DFT results

Within PBEsol+DMFT, tetragonal lanthanum cobalt antimonide LaCoSb (I41md, #109) is found to have a largest persistent d-electron local moment in the paramagnet of 0.571 μB, a largest instantaneous d-shell moment m_inst of 1.498 μB and a mass enhancement m*/m of 1.728. tetragonal V2CoNi3 intermetallic (P4/mmm, #123) was studied in PBEsol, where its volumetric mass density equals 8.420 g/cm^3, its mean nearest-neighbour (NN) spacing equals 2.465 Å, its unit-cell edge length a equals 2.466 Å, its length of lattice vector c equals 10.92 Å and its Co-site bond length averaged over the 12 nearest neighbours equals 2.464 Å. Hf3Ti2Se9Te (P3m1) (at 3 GPa) was studied in rev-vdW-DF2, where its unit-cell edge length a equals 3.620 Å, its length of lattice vector c equals 29.61 Å, its volumetric mass density equals 7.261 g/cm^3, its mean nearest-neighbour (NN) spacing equals 2.619 Å, its distance from titanium to the closest atom in its first coordination shell equals 2.527 Å and its maximum distance from Ti to its first-shell neighbors equals 2.771 Å. Fr3HF2 (P-3m1) was studied in HSEsol, where its K0 equals 19 GPa. Within r²SCAN, CrSnO2 (P63/mmc) (spins parallel) is found to have a largest atomic spin magnetic moment of 2.757 μB. rhombohedral COSe (R3m, #160) (at 1 gigapascals) was studied in HISS (remark: doubtful), where its average electron effective mass equals 1.20 m_0. trigonal CrMoCN (P3m1, #156) ((0001)-plane biaxial strain: +2%) was studied in r2SCAN+rVV10, where its DOS near EF (about ±0.2 eV) equals 0.527 states/eV per atom, its mean magnitude of the group velocity on the Fermi surface equals 3.854 10⁵ m/s, its strain energy Es equals 15.48 meV atom⁻¹ and its ⟨σ∥⟩ (tension positive) equals 13.17 GPa. Within HSE06+D3, trigonal W2SSe2Te (P3m1, #156) is found to have a unit-cell edge length a of 3.286 Å, a length of lattice vector c of 13.26 Å, a volumetric mass density of 9.174 g/cm^3, a mean nearest-neighbour (NN) spacing of 2.510 Å, a distance from tungsten to the closest atom in its first coordination shell of 2.417 Å and a maximum distance from W to its first-shell neighbors of 2.681 Å.